## zircon-type ZrSiO4, Zr vacancy, spin magnetic moments of 1 and 0 μB in charge states +1 and 0, respectively
HSE06 results
remark: such values missed their lab check
energy released on relaxing charge state +1 from the equilibrium geometry of charge state 0 to its own: 1.14 eV
Huang–Rhys factor S for relaxation in charge state +1 from the geometry of charge state 0: 23
effective phonon energy ħΩ in charge state +1, along the +1/0 configuration coordinate: 43 meV
energy released on relaxing charge state 0 from the equilibrium geometry of charge state +1 to its own: 1.52 eV
Huang–Rhys factor S for relaxation in charge state 0 from the geometry of charge state +1: 27
effective phonon energy ħΩ in charge state 0, along the +1/0 configuration coordinate: 52 meV

## gaseous IrO(CH2CHCH2)(CO)2
ωB97X-D3(BJ) results
electric dipole magnitude: 2.85 D

## m-HfO2(001) on a-SiO2, Hf atom (bonded to 5 O at 1.96 to 2.17 Å; 6.1 Å from the defect's centre; 1.2 Å into the monoclinic HfO2 from the interface) at an O vacancy with added 2 H (charge +4; 0.5 Å into the amorphous SiO2 from the interface) in a stack
r²SCAN ΔSCF on HSE06 geometries results
remark: atoms' shifts narrowly missed their lab check; one small model of the interface; atoms move off their sites; the passivant doesn't stay bonded at the defect; a final state kept from drawing electrons into an empty level; the frozen core made Hf's shifts 21% too large in test molecules
Hf 4f core-electron binding energy (CEBE) minus its mean inside the monoclinic HfO2 without the defect: 1.51 eV

## a regular Si-Si bond near the interface of SiO2 on Si0.5Ge0.5(001) strained to Si, 1.6 Å into the Si0.5Ge0.5 from interface 1, total charge 0, reaction: Si-Si + HCl → Si-Cl + H-Si
RPBE + transition-state theory with a kT/h prefactor results
remark: one path at one site in one model; more than one step, with one saddle converged; not checked against measurements
log10 of the forward rate constant (s⁻¹) from the ZPE-corrected barrier at 125 °C: -2.7
log10 of the forward rate constant (s⁻¹) from the ZPE-corrected barrier at 400 °C: 3.9
log10 of the ZPE-corrected reverse rate constant in s⁻¹ at 125 °C: 5.8
log10 of the ZPE-corrected reverse rate constant in s⁻¹ at 400 °C: 8.9

## GaAs, N replacing As adjacent to Mg replacing Ga, charge -1, C3v symmetry, local vibrational mode: the 3rd highest of 3
r2SCAN results
harmonic frequency: 307 1/cm
harmonic wavenumber for a supercell of 64 lattice sites with single-k-point sampling: 311 1/cm
harmonic LVM frequency (defect nitrogen as ¹⁵N instead of ¹⁴N): 306 1/cm
harmonic mode frequency ω (defect Mg as ²⁶Mg instead of ²⁴Mg): 301 1/cm

## pristine (0001) surface of hexagonal La2O3, ordered monolayer of the alcohol C10H5F17O (R-OH → RO* + H*, R = 1H,1H,2H,2H-perfluorodecyl, H* on a surface anion), 3.74 molecules per square nanometre, with 2 in the computational cell
r²SCAN+rVV10 on rev-vdW-DF2 geometries results
remark: not checked against measurements; includes a rearrangement of the surface
per-molecule reaction energy ΔEr (from the uncoated surface and gaseous reactant, ΔEr < 0 favorable): -2.21 eV

## HCHO* → HCO* + H* on Ir(111) at an hfac precoverage of 1.9 nm⁻², 1.61 nm² cell, hfac: hexafluoroacetylacetonate
rev-vdW-DF2 results
remark: the saddle is mainly another motion than the bond's breaking
C-H bond length in the transition state (breaking bond): 1.16 Å
magnitude of the imaginary frequency at the transition state in the rigid-slab approximation: 134 1/cm
total net Bader charge of the adsorbed species in the TS geometry: -0.37 e
zero-point energy correction to the forward activation energy: -0.09 eV

## 4H-SiC, Be replacing Si adjacent to B replacing Si, 4H, charge state 0, S = 1/2, hh configuration on the Si sublattice, approx. C1 symmetry
HSE06 results
remark: the cell is far too small for this state
total spin population on the B atoms: 0.00 electrons
total spin population on the Be atoms: 0.02 electrons
total spin population on the C atoms: 0.96 electrons
total spin population on the Si atoms: 0.02 electrons